GW (G0W0 from r2SCAN) predicts that Rb$_3$Al$_2$GaBi$_3$H$_3$ (R3, #146) (+1% [1-100] uniaxial strain) has a calculated energy band gap of 0.97 eV.
HISS gives L10 MnAl (+0.5% [100] uniaxial strain) a calculated energy band gap of 0.00 eV.